Simulation summary

We ran r²SCAN+rVV10 on the HBr/α-MoO3(010) adsorption system (5.4 molecules nm⁻², initially clean surface) (1.29 nm² cell) (remark: a rebuilt layer, which a real surface needn't reach; from a provisional projection; the slab may be too thin) and found that its bond-averaged H-O ICOHP for added H atoms with O coordination number 1 is -8.76 eV and its ICOBI-derived mean bond order of H–O bonds formed by added H having 1 O in the first coordination shell is 0.67.
When the reaction HF(g) → HF(surface, split or whole) on β-Si3N4(10-10) surface bearing 4.5 NH2 and 4.5 NH per nm², with 1.5 HF per nm² adsorbed (1.32 nm² cell) is calculated with RPBE//r²SCAN+rVV10 (remark: not checked against measurements), the integral reaction energy at this coverage, averaged from zero coverage is -1.29 eV and the mean ΔE_rxn from 0.8 nm⁻² up to this coverage is -1.26 eV.
We ran PBEsol ΔSCF on r²SCAN+rVV10 geometries on a C atom (in C4H12NSi; bonded to 3 H and N; one of 2 alike) of reacted SiMe3(NMe2) (split into C4H12NSi (on Ta), CH2 (on Ta) and H (on Ta)) on bare θ-TaN(0001), ending in Ta (coverage 1.12 per nm²) (remark: not checked against measurements; the surface is metastable, as it has a lower form; other products may be lower) and found that its core-level C 1s binding-energy shift (relative to C bonded to 3 H and N in gaseous SiMe3(NMe2), after adding the adsorbate-free surface's work function) is -0.42 eV.
When a Zn atom (bonded to 4 O; 3.90 Å from the defect) at interstitial H (charge +1; as a hydroxyl; nearest metals Ga at 2.5 Å, In at 2.5 Å, Ga at 2.8 Å, Zn at 2.9 Å and In at 2.9 Å) in amorphous indium gallium zinc oxide with an atomic ratio of In:Ga:Zn = 2:1:3 is calculated with LAK on r²SCAN geometries (remark: such values missed their lab check; a learned potential made the glass), the ⁶⁷Zn C_Q is 36.9 MHz.
We ran TASK on a Ga vacancy near the interface of Al2O3 on As-terminated In0.5Ga0.5As(001) (5.4 Å into the In0.5Ga0.5As from interface 1, the upper As-terminated (001) face of In0.5Ga0.5As against Al2O3) (remark: one site in one model; shallow levels aren't counted; the defect moves or rebonds away from this site) and found that its thermodynamically stable charge state for EF at the In0.5Ga0.5As valence band maximum is 1 e and its stable charge state at the CBM of In0.5Ga0.5As is -3 e.
When a C atom (in C4H13N2O3Si; bonded to 2 H, N and O) of the adsorbed product of the step O-SiH(NMe2)2* + O3 → O-SiH(NMe2)(NMeCH2-OOOH)* (earlier: SiH(NMe2)3 binds at O-H and loses NMe2 as HNMe2) on α-cristobalite SiO2(101) surface with 4.9 single silanol groups per nm² (coverage 0.61 per nm²) is calculated with r²SCAN on r²SCAN+rVV10 geometries (remark: the product may have lower forms), the ground-state partial charge on C from Bader analysis is 0.87 e, the final-state partial charge on C from Bader analysis, including the charge of the core hole is -0.27 e and the adsorbate Bader electron gain in the core-hole state (overstates charge transfer) is 0.08.
When a pair made of substitutional gold and lithium in an interstitial position in Si (charge -1, spin 1/2, about C1 symmetry, nucleus: Si with 4 Si at 2.36 to 2.37 Å, 3.86 Å from the atom with the most spin) is calculated with PBEsol on HSE06 geometries, the spin density integrated over the atom's Voronoi cell is 0.029 electrons.
When a shorted capacitor of polar (Pca21) Hf0.5Zr0.5O2 (001) on Ti-ended TiN(111) and under W(110) (8 cation planes thick, ordered alloy, rock-salt TiN and bcc W strained to fit the film, abrupt single-domain model, polarization counted from cubic fluorite, polarized away from the top interface) is calculated with RPBE on r²SCAN+rVV10 geometries (remark: the same calculation in HSE06 missed its lab check; the film became distorted at an interface), the φBn at the interface where P points from the film into the electrode is 0.32 eV.